Calculated properties

Q: What does r2SCAN give for HfSi (space group Cmmm, #65)?
A: The DOS within ~0.2 eV of E$_{F}$ is 0.423 states/eV per atom and the average Fermi velocity is 5.425 10⁵ m/s.